DFT results

Crystal	Symmetry	Theory	Formation energy [eV atom⁻¹]	lab value
Pu2F5	Ibam	r2SCAN	-4.00	-
orthorhombic H5 Rb7 Se1	Cmcm	r2SCAN+rVV10	-0.48	-
monoclinic C₁₀H₆N₂O₄	C2/c	r2SCAN+rVV10	-0.17	-
monoclinic Cs3 Pm2 S6 Y1	C2/m	r2SCAN+rVV10	-2.15	-
LiMgCdF6	P42nm	r2SCAN	-2.73	-
monoclinic Mo2 Pd5 Pt5	C2/m	r2SCAN	-0.19	-
Pu2HCl3	C2/m	r2SCAN	-1.84	-
rhombohedral Ca1 O3 Ti1	R3̄	r2SCAN	-3.40	Ca1 O3 Ti1 (α): formation enthalpy = -1658.5 kJ/mol, or -3.4379 eV/atom (298 K)
orthorhombic Br2 Cs2 F4 U1	Immm	r2SCAN+U	-3.02	-
rhombohedral Ag1 Co1 Pd2	R3̄m	r2SCAN	0.03	-
tetragonal Ag1 Pd2 Ti1	P4/mmm	r2SCAN	-0.43	-
monoclinic Bi3 Ca2 In1	C2/c	r2SCAN+rVV10	-0.56	-
tetragonal Ag1 Ga4 Sc5	P4/mmm	r2SCAN	-0.57	-
Ca2Al	I4/mmm	r2SCAN	-0.16	-
monoclinic C4 Ca1 La1	C2/m	r2SCAN	-0.21	-
triclinic C₁₀H₁₀N₄O₈U	P1̄	r2SCAN+rVV10	-0.72	-
YPd12Sn3	P4/mmm	r2SCAN	-0.59	-
monoclinic Fr₄CmO₄	C2/m	r2SCAN+rVV10	-1.84	-
tetragonal As2 Cd1 Mg1 Rb2	P4̄m2	r2SCAN+rVV10	-0.69	-
Ni4RhGa	P-1	r2SCAN	-0.15	-
tetragonal Ba2 Cu1 O6 Ru1	I4/mmm	r2SCAN	-1.86	-
MgRuSn	P4/nmm	r2SCAN	-0.21	-
Li2AlB5O10	P21/c	r2SCAN	-2.69	-
hexagonal Ba2 La1 Zn6	P6/mmm	r2SCAN	-0.21	-